Computed values

When an O atom (of a hydroxyl; neighbours Ga at 1.98 Å (which has 5 O), In at 2.21 Å (5 O), In at 2.54 Å (6 O); H at 0.975 Å; 0.98 Å from the defect) at interstitial H (charge +1; as a hydroxyl; nearest metals Ga at 2.5 Å, In at 2.7 Å, In at 2.8 Å, Ga at 3.1 Å and In at 3.1 Å) in InGaZnO₄ (amorphous) (broadened by 1 eV, energy scale aligned to the experimental peak of ZnO) is calculated with r2SCAN with half a core hole (remark: such values missed their lab check; a learned potential made the glass), the rising-edge energy at 0.25 Mb in the O K-edge absorption spectrum is 534.10 eV, the centroid energy of the O K-edge absorption spectrum between 528 and 548 eV is 539.66 eV, the 1st peak energy in O K-XANES (of 2 peaks) is 538.3 eV and the energy of the 2nd of 2 peaks in the O K-edge XANES is 543.3 eV.
When the decomposition of surface-bound HCOO to surface-bound HCO and oxygen adatom on Co(0001) is calculated with rev-vdW-DF2 (remark: not checked against measurements), the reaction energy for separately adsorbed reactants and products is 0.15 eV.